{"compound": "H-terminated Si(100)-(2×1), one H per dimer atom", "system": "etch step (*Ge)2(*GeH)SiH + HCl(g) → (*Ge)2SiHCl + *GeH2 (HCl breaking the Si-Ge dimer bond; Ge in place of three of the site's Si neighbours), 1.18 nm² slab cell", "method": "r2SCAN+rVV10", "r(Si-Cl) at the TS, bond formed [Å]": 3.09, "r(Ge-H) at the TS, bond formed [Å]": 1.80, "chlorine-hydrogen distance in the transition-state geometry, for the bond that breaks [Å]": 1.93, "silicon-germanium distance in the transition-state geometry, for the bond that breaks [Å]": 2.97, "lower-bound estimate of the imaginary harmonic frequency at the transition state [cm⁻¹]": 609}
{"compound": "F-covered amorphous SiO2 (4.1 F atoms/nm²)", "system": "etch step (*O)2SiF2 + Cl(g) → (*O)SiClF2 + *O• (Cl• breaking the Si-O back bond, from the Si side; once the site has reacted with 1 HF), one Si at the site coordinated before the step to F at 1.56 and 1.57 Å and O at 1.60 and 1.60 Å, 1.45 nm² simulation cell", "method": "r2SCAN+rVV10", "remark": "one patch of a glass that a learned potential made; one site of one small amorphous model; the surface is metastable, as it has a lower form", "r(Si-Cl) at the TS, bond formed [Å]": 2.07, "silicon-oxygen distance in the transition-state geometry, for the bond that breaks [Å]": 2.28, "lower-bound estimate of the imaginary harmonic frequency at the transition state [cm⁻¹]": 84}